DFT results

1. Cl2N2S3 in P21, no. 4: r2SCAN+rVV10 shifted to the HSE06 gap calculated absorption threshold measured from the band-gap energy 0.31 eV, lowest photon energy with direct absorption coefficient α_dir ≥ 10 μm⁻¹ 2.67 eV, α_direct at λ = 589 nm 0.00 per μm, ideal solar cell efficiency for a 0.5 μm thick absorber with direct absorption only 8.9 %
2. HoMoO6Sr2 in P21/c, no. 14: r2SCAN+U shifted to the HSE06 gap (remark: 4f levels left out) calculated absorption threshold measured from the band-gap energy 0.40 eV, lowest photon energy with direct absorption coefficient α_dir ≥ 10 μm⁻¹ 1.86 eV, α_direct at λ = 589 nm 6.0 per μm, ideal solar cell efficiency for a 0.5 μm thick absorber with direct absorption only 14.5 %
3. CsF6HgIr in P312, no. 149: r2SCAN shifted to the HSE06 gap with spin–orbit coupling calculated absorption threshold measured from the band-gap energy 0.17 eV, lowest photon energy with direct absorption coefficient α_dir ≥ 10 μm⁻¹ 2.21 eV, ideal solar cell efficiency for a 0.5 μm thick absorber with direct absorption only 19.8 %
4. AgAlCd2O4 in I-42m, no. 121: r2SCAN shifted to the HSE06 gap calculated absorption threshold measured from the band-gap energy 0.45 eV, lowest photon energy with direct absorption coefficient α_dir ≥ 10 μm⁻¹ 3.33 eV, α_direct at λ = 589 nm 3.0 per μm, ideal solar cell efficiency for a 0.5 μm thick absorber with direct absorption only 18.2 %